DFT-r2SCAN run on amorphous InGaZnO4, H atom (of a hydroxyl; nearest O at 0.994 and 1.64 Å; its O has Zn at 2.00 Å (which has 5 O), Zn at 2.07 Å (4 O), In at 2.16 Å (6 O)) at interstitial H (charge +1; as a hydroxyl; nearest metals Zn at 2.3 Å, Zn at 2.4 Å, Zn at 2.5 Å, In at 2.5 Å and In at 2.7 Å) (remark: such values missed their lab check, which had only other elements; a learned potential made the glass) finished: quadrupolar coupling C_Q(²H) = 0.200 MHz, electric field gradient asymmetry parameter = 0.03
RPBE on r2SCAN+rVV10 geometries run on Na (single atom) / free-standing 1L h-BN with tetravacancy (1 N + 3 adjacent atoms missing) (remark: not checked against measurements; leaving the opening costs more) finished: penetration barrier through the sheet from the most stable site = 0.08 eV
rev-vdW-DF2 run on substitutional In at a site 4.6 Å below the Mo(100) surface finished: height of In relative to the top atomic plane of the clean surface = -4.58 angstrom, In displacement from the ideal lattice site = 0.02 angstrom, In–Mo nearest-neighbour distance = 2.80 angstrom, In Bader charge = -0.09 e, maximum displacement of the host atoms = 0.10 angstrom
r2SCAN + Kubo-Greenwood on PBEsol geometries run on tungsten carbide WC (P-6m2), random substitution of carbon by chlorine, mean over directions with stationary atoms, defect-to-lattice-site ratio 2.9:100, or 6% of the carbon positions (remark: not checked against measurements; over 15% unsure, as the sampled cells differ; the cells have too few levels near the Fermi level for a sure extrapolation) finished: electrical resistivity in the T → 0 limit = 64.6 micro-ohm cm, concentration-normalised residual resistivity of the defects = 22 μΩ cm per % of sites
HISS run on monoclinic HfO2 (P21/c), Pd on Hf's site, net spin 1 μB at charge -1 and 0 μB at charge -2, in a metastable form at charge -2 (remark: a lower electronic state was found; such values missed their lab check) finished: full width at half maximum of the emission band at 0 K for electron capture at charge -1 = 0.56 eV
r2SCAN+rVV10 run on non-crystalline SiO2 with 4.1 surface OH per nm², reaction O-H* + (O)2WF4* → (O)3WF3* + HF (later ligand exchange; following O-H* + WF6 → O-WF5* + HF and then O-H* + O-WF5* → (O)2WF4* + HF; the grafted W is bonded to two O of the surface), slab model with a 1.45 nm² lateral cell (remark: one patch of a glass that a learned potential made) finished: transition-state interatomic distance of the H–F bond made in the reaction = 0.95 angstrom, transition-state interatomic distance of the W–O bond made in the reaction = 2.10 angstrom, R(O-H) in the transition-state geometry, bond broken = 1.94 angstrom, R(W-F) in the transition-state geometry, bond broken = 2.26 angstrom, minimum possible magnitude of the imaginary frequency at the saddle point = 211 cm^-1
DFT-PBEsol run on adsorbate-free Si(001)-(2x1), band of the symmetric stretch of H bonded to two Si (one mode per cell) at the reacting site after the step Si2H6(g) → Si2H5* + H* (at the two atoms of one dimer (bare Si and bare Si)), computational cell 2.4 nm² in area (remark: not checked against measurements; the product may have lower forms) finished: infrared intensity per cell for polarization perpendicular to the surface = 13 km/mol
r2SCAN+rVV10 run on isolated slab with 4 metal-atom layers built from bulk ferroelectric Pca21 ZrO2 in the (101) orientation, polar axis along c, 1×2 supercell, 1 O²⁻ transferred from the negative to the positive surface per 74 Å² (remark: not checked against measurements) finished: polymorph energy of the bulk from which the slab was cut, measured from the monoclinic (P21/c) bulk = 34.8 meV per cation